Relaxed structures from a DFT study of interstitial H at the Ga core of the 90° Shockley partial in GaSb (F-43m)

They can include metastable forms and reference structures, such as a clean host or a free molecule. Learned potentials proposed many of the starting structures, and made any amorphous part.

The defect in the dipole's cell (Ga288HSb288, charge +1), relaxed in r2SCAN:
577
Lattice="21.2393 -21.3152 0.0118 23.7565 21.3152 -0.032 0 0 17.3492" pbc="T T T"
Sb 22.116 -18.205 0.012
Ga 24.591 -17.307 0.009
Sb 24.488 -14.652 0.008
Sb 16.974 -14.637 0.01
Ga 19.484 -13.749 0.013
Ga 26.955 -13.722 0.002
Sb 11.883 -11.102 0.018
Sb 19.446 -11.087 0.009
Sb 26.921 -11.08 -0.001
Ga 21.956 -10.207 0.006
Sb 29.427 -7.567 -0.006
Sb 21.988 -7.547 0.006
Ga 24.496 -6.657 0.001
Ga 31.917 -6.704 0.016
Ga 9.292 -6.628 0.011
Ga 16.99 -6.648 0
Sb 31.965 -4.054 0.016
Sb 9.21 -3.962 0.01
Sb 24.616 -3.996 0.001
Ga 19.683 -3.103 -0.007
Ga 27.126 -3.098 -0.007
Sb 20.026 -0.457 -0.003
Ga 1.218 0.453 0.034
Sb 22.861 3.106 -0.005
Sb 38.349 3.063 0.005
Sb 15.529 3.247 -0.008
Ga 25.384 4.011 -0.005
Ga 40.845 4.018 -0.01
Ga 18.008 4.063 -0.003
Sb 33.097 6.601 0.022
Sb 18.069 6.693 0.002
Sb 25.5 6.668 -0.003
Ga 28.022 7.545 0.001
Ga 35.628 7.517 -0.006
Ga 20.553 7.567 -0.005
Sb 20.572 10.212 0
Sb 28.059 10.209 -0.002
Ga 15.607 11.047 0.024
Ga 23.057 11.108 -0.009
Ga 30.576 11.09 0.011
Sb 23.014 13.762 -0.011
Sb 30.546 13.762 -0.009
Ga 18.05 14.574 -0.016
Ga 25.503 14.654 -0.016
Sb 25.38 17.31 -0.026
Ga 20.394 18.183 -0.017
Sb 3.761 -0.444 0.096
Ga 8.596 0.443 0.071
Ga 33.074 3.907 0.069
Sb 15.58 13.682 0.066
Ga 34.463 -3.263 0.189
Ga 14.982 0.686 0.32
Sb 34.984 -0.684 0.695
Ga 12.691 0.692 1.291
Sb 13.293 -3.878 1.931
Sb 37.621 -0.657 1.918
Sb 11.886 3.164 2.015
Sb 30.626 -11.101 2.143
Ga 13.187 -6.57 2.103
Ga 7.862 -2.995 2.137
Ga 15.923 -3.034 2.124
Sb 31.105 -0.499 2.121
Sb 23.737 -0.444 2.149
Ga 26.287 0.46 2.092
Ga 42.506 0.473 2.14
Ga 7.029 4.052 2.121
Ga 14.296 4.159 2.123
Ga 9.416 7.588 2.094
Sb 21.641 17.288 2.15
Ga 24.106 18.197 2.146
Sb 18.386 -18.191 2.179
Ga 20.875 -17.292 2.182
Sb 20.752 -14.64 2.177
Sb 28.19 -14.625 2.153
Ga 15.658 -13.798 2.18
Ga 23.245 -13.755 2.173
Sb 15.654 -11.109 2.17
Sb 23.202 -11.101 2.17
Ga 33.125 -10.288 2.158
Ga 10.624 -10.18 2.192
Ga 18.179 -10.21 2.18
Ga 25.692 -10.205 2.171
Sb 33.112 -7.663 2.164
Sb 25.717 -7.554 2.169
Sb 10.639 -7.479 2.164
Sb 18.219 -7.536 2.185
Ga 20.748 -6.658 2.177
Ga 28.21 -6.675 2.161
Sb 5.389 -3.98 2.178
Sb 20.877 -3.995 2.182
Sb 28.304 -4.019 2.162
Ga 38 -3.272 2.168
Ga 30.797 -3.157 2.187
Ga 23.403 -3.093 2.167
Sb 16.434 -0.414 2.234
Ga 5.066 0.463 2.248
Ga 18.928 0.456 2.198
Sb 4.591 3.104 2.168
Sb 19.159 3.11 2.17
Sb 26.64 3.106 2.151
Ga 36.933 3.857 2.167
Ga 21.655 4.005 2.167
Ga 29.21 3.965 2.159
Sb 29.295 6.639 2.161
Sb 36.885 6.567 2.156
Sb 21.765 6.659 2.165
Sb 14.355 6.765 2.165
Ga 31.84 7.498 2.205
Ga 16.85 7.565 2.172
Ga 24.262 7.561 2.165
Sb 16.854 10.196 2.187
Sb 24.298 10.219 2.164
Sb 31.865 10.194 2.177
Ga 19.329 11.089 2.169
Ga 26.801 11.109 2.163
Sb 19.286 13.734 2.169
Sb 26.771 13.772 2.159
Ga 21.758 14.636 2.16
Ga 29.276 14.669 2.156
Sb 23.767 20.854 2.158
Ga 35.585 -6.817 2.276
Sb 34.288 3.008 2.292
Sb 35.558 -4.186 2.376
Sb 7.665 -0.345 2.407
Ga 33.549 0.442 2.612
Sb 12.735 -0.267 3.861
Ga 12.595 -2.849 4.223
Sb 41.222 -0.464 4.245
Ga 29.874 0.447 4.241
Ga 38.648 0.451 4.201
Ga 10.675 4.105 4.218
Sb 10.656 6.732 4.247
Sb 22.124 -18.201 4.35
Sb 16.971 -14.652 4.343
Sb 24.481 -14.655 4.343
Ga 19.482 -13.762 4.343
Ga 26.959 -13.768 4.336
Sb 19.449 -11.101 4.342
Sb 26.907 -11.124 4.334
Ga 29.388 -10.255 4.318
Ga 14.397 -10.171 4.33
Ga 21.958 -10.217 4.339
Sb 21.993 -7.558 4.338
Sb 29.381 -7.623 4.329
Sb 14.427 -7.474 4.304
Ga 31.88 -6.851 4.332
Ga 24.495 -6.658 4.335
Sb 31.88 -4.235 4.33
Sb 24.615 -4.003 4.331
H 10.647 -3.256 4.34
Ga 19.642 -3.081 4.348
Ga 27.118 -3.108 4.327
Sb 27.388 -0.454 4.302
Ga 1.238 0.462 4.329
Sb 15.461 3.145 4.275
Sb 22.873 3.105 4.332
Sb 38.318 3.095 4.32
Sb 8.209 3.217 4.321
Ga 17.95 4.006 4.334
Ga 25.398 4.003 4.323
Ga 40.841 4.004 4.307
Sb 18.044 6.653 4.34
Sb 25.511 6.665 4.327
Ga 20.532 7.54 4.333
Ga 28.033 7.548 4.326
Ga 35.629 7.5 4.336
Ga 13.128 7.6 4.333
Sb 13.117 10.221 4.339
Sb 20.56 10.189 4.333
Sb 28.071 10.218 4.327
Ga 23.044 11.094 4.334
Ga 30.592 11.105 4.338
Sb 23.004 13.749 4.33
Sb 30.572 13.792 4.329
Ga 18.049 14.595 4.347
Ga 25.491 14.641 4.326
Sb 25.365 17.296 4.319
Ga 20.401 18.2 4.314
Ga 24.599 -17.303 4.351
Sb 11.884 -11.113 4.356
Ga 9.359 -6.647 4.361
Ga 16.974 -6.608 4.353
Sb 39.211 -4.073 4.362
Sb 8.999 -3.959 4.376
Sb 17.067 -3.934 4.362
Ga 4.084 -3.109 4.352
Sb 3.748 -0.452 4.354
Sb 20.003 -0.436 4.421
Ga 15.23 0.491 4.393
Ga 22.553 0.456 4.358
Sb 30.436 3.062 4.357
Sb 33.091 6.59 4.406
Ga 15.617 11.031 4.365
Sb 15.6 13.657 4.407
Ga 34.289 -3.291 4.542
Ga 33.057 3.894 4.467
Ga 8.802 0.649 4.684
Sb 33.802 -0.697 5.067
Ga 11.077 0.646 5.713
Sb 31.152 -0.672 6.261
Sb 37.663 -0.505 6.434
Ga 42.485 0.457 6.42
Sb 11.822 3.142 6.368
Ga 9.429 7.572 6.437
Sb 18.358 -18.204 6.513
Ga 20.854 -17.307 6.517
Sb 20.739 -14.651 6.517
Sb 28.189 -14.617 6.518
Ga 23.235 -13.768 6.514
Ga 15.705 -13.746 6.511
Sb 15.678 -11.075 6.497
Sb 23.191 -11.112 6.512
Sb 30.631 -11.107 6.484
Ga 33.116 -10.253 6.519
Ga 10.625 -10.187 6.528
Ga 18.2 -10.199 6.508
Ga 25.681 -10.222 6.501
Sb 25.698 -7.573 6.505
Sb 33.107 -7.628 6.529
Sb 10.639 -7.487 6.544
Sb 18.237 -7.536 6.504
Ga 20.762 -6.657 6.506
Ga 28.191 -6.713 6.5
Ga 13.182 -6.577 6.488
Sb 28.255 -4.07 6.503
Sb 5.353 -4.019 6.531
Sb 20.89 -4 6.502
Ga 30.743 -3.273 6.478
Ga 37.958 -3.17 6.51
Ga 23.416 -3.099 6.502
Sb 23.761 -0.452 6.515
Ga 26.267 0.478 6.493
Sb 4.592 3.119 6.511
Sb 19.135 3.098 6.508
Sb 26.621 3.12 6.503
Ga 14.309 4.01 6.465
Ga 21.646 3.99 6.498
Ga 29.17 4.003 6.497
Ga 37.039 3.987 6.527
Ga 7.042 4.063 6.518
Sb 21.758 6.65 6.501
Sb 14.329 6.657 6.483
Sb 29.28 6.666 6.506
Sb 36.951 6.655 6.503
Ga 16.817 7.526 6.51
Ga 24.26 7.544 6.497
Ga 31.817 7.537 6.543
Sb 16.84 10.167 6.532
Sb 24.294 10.203 6.499
Sb 31.857 10.219 6.518
Ga 19.323 11.058 6.503
Ga 26.798 11.088 6.499
Sb 19.293 13.703 6.5
Sb 26.758 13.75 6.495
Ga 21.755 14.642 6.497
Ga 29.261 14.636 6.504
Sb 21.644 17.3 6.489
Ga 24.112 18.208 6.49
Sb 23.793 20.87 6.465
Ga 35.593 -6.805 6.58
Sb 35.564 -4.174 6.649
Sb 13.275 -3.877 6.551
Ga 7.808 -3.028 6.623
Ga 15.871 -2.992 6.57
Sb 7.328 -0.41 6.618
Ga 4.84 0.46 6.562
Ga 18.699 0.458 6.583
Sb 34.52 3.061 6.636
Sb 16.094 -0.332 6.742
Ga 35.237 0.488 6.946
Sb 11.072 -0.4 8.217
Ga 30.141 0.449 8.544
Sb 14.449 -7.52 8.646
Ga 11.7 -2.982 8.574
Sb 27.556 -0.458 8.595
Sb 41.382 -0.467 8.627
Ga 38.9 0.436 8.553
Sb 30.474 3.09 8.637
Ga 10.69 4.089 8.558
Sb 10.649 6.715 8.605
Ga 13.132 7.559 8.648
Sb 22.116 -18.205 8.688
Ga 24.591 -17.306 8.687
Sb 24.488 -14.651 8.682
Sb 16.974 -14.637 8.686
Ga 19.484 -13.749 8.688
Ga 26.955 -13.722 8.674
Sb 11.883 -11.103 8.701
Sb 19.446 -11.087 8.685
Sb 26.921 -11.081 8.672
Ga 14.407 -10.2 8.67
Ga 21.956 -10.207 8.68
Ga 29.412 -10.212 8.652
Sb 29.427 -7.567 8.668
Sb 21.988 -7.547 8.682
Ga 24.496 -6.657 8.677
Ga 31.917 -6.704 8.69
Ga 9.29 -6.63 8.702
Ga 16.99 -6.648 8.675
Sb 31.965 -4.053 8.689
Sb 39.201 -4.102 8.654
Sb 9.208 -3.963 8.713
Sb 17.132 -3.987 8.685
Sb 24.616 -3.996 8.677
Ga 4.103 -3.1 8.719
Ga 19.68 -3.104 8.68
Ga 27.126 -3.098 8.668
Sb 20.024 -0.457 8.678
Ga 1.218 0.453 8.71
Ga 22.536 0.459 8.659
Sb 8.271 3.114 8.66
Sb 22.861 3.106 8.672
Sb 38.349 3.063 8.68
Sb 15.523 3.24 8.674
Ga 33.074 3.907 8.745
Ga 25.384 4.011 8.671
Ga 40.844 4.018 8.665
Ga 18.002 4.059 8.675
Sb 33.098 6.601 8.7
Sb 18.067 6.69 8.679
Sb 25.5 6.667 8.673
Ga 28.021 7.545 8.678
Ga 35.628 7.517 8.671
Ga 20.551 7.565 8.672
Sb 13.123 10.184 8.656
Sb 20.57 10.21 8.676
Sb 28.058 10.208 8.675
Ga 15.607 11.046 8.7
Ga 23.056 11.106 8.668
Ga 30.575 11.089 8.69
Sb 15.58 13.682 8.741
Sb 23.013 13.761 8.666
Sb 30.545 13.76 8.677
Ga 18.05 14.573 8.66
Ga 25.503 14.653 8.667
Sb 25.377 17.309 8.665
Ga 20.394 18.183 8.66
Sb 3.76 -0.444 8.778
Ga 8.597 0.441 8.762
Ga 34.464 -3.263 8.862
Ga 14.958 0.683 9.017
Sb 34.983 -0.683 9.369
Ga 12.672 0.671 10.02
Sb 37.621 -0.657 10.593
Sb 13.23 -3.861 10.68
Sb 11.882 3.158 10.697
Sb 28.189 -14.621 10.827
Ga 23.245 -13.755 10.848
Sb 15.653 -11.107 10.849
Sb 23.202 -11.101 10.845
Sb 30.626 -11.1 10.817
Ga 33.125 -10.287 10.833
Ga 25.692 -10.206 10.844
Sb 33.112 -7.662 10.839
Sb 25.717 -7.554 10.843
Ga 28.211 -6.676 10.835
Ga 13.171 -6.551 10.771
Sb 28.306 -4.02 10.836
Ga 37.998 -3.272 10.842
Ga 23.404 -3.093 10.844
Ga 15.865 -3.038 10.817
Sb 31.105 -0.5 10.796
Sb 23.738 -0.444 10.825
Ga 26.287 0.46 10.767
Ga 42.506 0.474 10.815
Sb 4.593 3.103 10.844
Sb 19.154 3.105 10.846
Sb 26.641 3.106 10.827
Ga 36.933 3.858 10.842
Ga 21.65 4.003 10.843
Ga 29.21 3.966 10.835
Ga 7.028 4.057 10.797
Ga 14.291 4.153 10.806
Sb 29.296 6.641 10.837
Sb 36.885 6.567 10.832
Sb 21.764 6.657 10.841
Sb 14.353 6.76 10.842
Ga 9.416 7.589 10.768
Ga 16.848 7.562 10.849
Ga 24.261 7.562 10.841
Sb 24.3 10.221 10.84
Ga 19.327 11.087 10.845
Ga 26.804 11.114 10.841
Sb 19.285 13.732 10.844
Sb 26.779 13.777 10.837
Ga 21.756 14.635 10.836
Ga 29.284 14.682 10.847
Sb 21.637 17.287 10.829
Ga 24.1 18.196 10.832
Sb 23.767 20.855 10.835
Sb 18.386 -18.191 10.854
Ga 20.875 -17.291 10.858
Sb 20.752 -14.64 10.852
Ga 15.657 -13.796 10.855
Ga 10.62 -10.167 10.87
Ga 18.178 -10.209 10.856
Sb 10.633 -7.467 10.86
Sb 18.215 -7.535 10.863
Ga 20.745 -6.659 10.852
Sb 5.445 -3.969 10.873
Sb 20.877 -3.996 10.863
Ga 30.799 -3.157 10.861
Ga 7.951 -3.015 10.92
Sb 16.421 -0.426 10.916
Ga 5.075 0.462 10.927
Ga 18.915 0.451 10.876
Ga 31.84 7.502 10.881
Sb 16.853 10.193 10.863
Sb 31.866 10.198 10.855
Ga 35.585 -6.816 10.95
Sb 34.288 3.008 10.967
Sb 35.556 -4.186 11.05
Sb 7.668 -0.354 11.093
Ga 33.55 0.443 11.287
Sb 12.676 -0.377 12.546
Ga 12.077 -2.968 12.901
Sb 41.221 -0.463 12.919
Ga 29.875 0.447 12.916
Ga 38.648 0.451 12.875
Sb 15.441 3.104 12.948
Ga 10.673 4.111 12.894
Sb 10.656 6.737 12.922
Sb 22.126 -18.201 13.024
Ga 24.601 -17.302 13.025
Sb 16.97 -14.651 13.018
Sb 24.481 -14.655 13.017
Ga 19.482 -13.761 13.018
Ga 26.959 -13.767 13.01
Sb 11.882 -11.108 13.03
Sb 19.449 -11.101 13.016
Sb 26.907 -11.122 13.009
Ga 29.388 -10.254 12.992
Ga 14.393 -10.159 13.005
Ga 21.958 -10.217 13.014
Sb 21.992 -7.559 13.013
Sb 29.381 -7.623 13.003
Sb 14.411 -7.463 12.979
Ga 31.88 -6.851 13.007
Ga 24.495 -6.66 13.01
Ga 16.96 -6.606 13.027
Ga 9.381 -6.498 13.034
Sb 31.88 -4.234 13.004
Sb 39.207 -4.073 13.037
Sb 24.619 -4.004 13.005
Sb 17.051 -3.934 13.036
Sb 9.41 -3.788 13.038
Ga 4.104 -3.114 13.028
Ga 19.628 -3.082 13.022
Ga 27.121 -3.109 13.001
Sb 3.751 -0.456 13.028
Sb 27.389 -0.455 12.977
Ga 1.242 0.462 13.003
Ga 22.551 0.456 13.032
Sb 22.874 3.106 13.006
Sb 30.437 3.063 13.032
Sb 38.317 3.095 12.995
Sb 8.206 3.23 12.997
Ga 17.928 3.987 13.007
Ga 25.399 4.007 12.997
Ga 40.84 4.005 12.982
Sb 18.037 6.639 13.014
Sb 25.516 6.671 13.002
Ga 20.525 7.533 13.007
Ga 35.628 7.506 13.011
Ga 13.128 7.602 13.008
Ga 28.038 7.56 13.001
Sb 13.117 10.223 13.014
Sb 20.558 10.184 13.007
Sb 28.085 10.234 13.002
Ga 15.617 11.032 13.04
Ga 23.042 11.092 13.008
Ga 30.607 11.142 13.012
Sb 23.005 13.748 13.005
Sb 30.616 13.832 13.004
Ga 18.049 14.595 13.022
Ga 25.492 14.642 13.001
Sb 25.376 17.297 12.994
Ga 20.395 18.201 12.989
Sb 20.001 -0.438 13.094
Ga 15.162 0.435 13.062
Ga 33.057 3.896 13.142
Sb 33.092 6.592 13.081
Sb 15.599 13.658 13.081
Ga 34.289 -3.29 13.216
Ga 8.787 0.665 13.363
Sb 33.802 -0.697 13.741
Ga 11.072 0.659 14.357
Sb 31.152 -0.672 14.936
Sb 11.822 3.144 15.041
Sb 37.663 -0.505 15.109
Ga 42.485 0.458 15.094
Ga 14.308 4.009 15.132
Ga 9.428 7.575 15.111
Sb 23.793 20.87 15.137
Sb 18.358 -18.203 15.187
Ga 20.855 -17.306 15.191
Sb 20.739 -14.651 15.191
Sb 28.188 -14.612 15.194
Ga 23.236 -13.768 15.189
Ga 15.704 -13.744 15.185
Sb 15.676 -11.072 15.168
Sb 23.191 -11.112 15.186
Sb 30.63 -11.104 15.158
Ga 33.116 -10.251 15.194
Ga 10.62 -10.172 15.198
Ga 18.198 -10.197 15.182
Ga 25.681 -10.223 15.176
Sb 25.699 -7.573 15.18
Sb 33.107 -7.626 15.204
Sb 10.632 -7.473 15.196
Sb 18.233 -7.535 15.176
Ga 20.759 -6.658 15.18
Ga 28.192 -6.713 15.174
Ga 13.167 -6.553 15.168
Sb 28.256 -4.07 15.178
Sb 5.419 -4.003 15.184
Sb 20.893 -4.001 15.169
Sb 13.219 -3.861 15.155
Ga 30.744 -3.273 15.154
Ga 37.956 -3.169 15.185
Ga 23.418 -3.099 15.173
Ga 7.912 -3.042 15.177
Ga 15.818 -3.001 15.228
Sb 23.762 -0.452 15.188
Ga 4.85 0.456 15.232
Ga 26.268 0.478 15.167
Sb 4.594 3.116 15.184
Sb 19.133 3.095 15.179
Sb 26.621 3.121 15.177
Ga 21.643 3.99 15.171
Ga 29.171 4.005 15.17
Ga 37.039 3.987 15.201
Ga 7.04 4.07 15.192
Sb 21.759 6.65 15.175
Sb 14.33 6.657 15.155
Sb 29.281 6.668 15.179
Sb 36.951 6.656 15.176
Ga 16.817 7.526 15.182
Ga 24.261 7.546 15.17
Ga 31.817 7.542 15.216
Sb 16.84 10.167 15.206
Sb 24.298 10.206 15.173
Sb 31.858 10.223 15.189
Ga 19.322 11.057 15.176
Ga 26.802 11.095 15.171
Sb 19.293 13.702 15.174
Sb 26.768 13.757 15.166
Ga 21.755 14.642 15.169
Ga 29.271 14.653 15.163
Sb 21.642 17.3 15.16
Ga 24.108 18.208 15.155
Ga 35.593 -6.804 15.254
Sb 35.563 -4.174 15.324
Sb 7.332 -0.429 15.286
Ga 18.693 0.455 15.252
Sb 34.52 3.061 15.311
Sb 16.09 -0.344 15.403
Ga 35.237 0.489 15.621
Sb 11.069 -0.395 16.872
Ga 11.7 -2.979 17.207
Ga 30.141 0.449 17.218
Ga 38.9 0.436 17.228
Ga 10.688 4.094 17.226
Ga 14.407 -10.199 17.342
Ga 29.412 -10.212 17.328
Sb 14.448 -7.519 17.31
Sb 39.201 -4.102 17.328
Sb 17.136 -3.986 17.325
Ga 4.107 -3.099 17.345
Sb 27.556 -0.458 17.269
Sb 41.382 -0.467 17.3
Ga 22.537 0.46 17.331
Sb 8.27 3.116 17.331
Sb 30.474 3.091 17.31
Sb 10.649 6.718 17.279
Ga 13.133 7.559 17.319
Sb 13.124 10.185 17.33
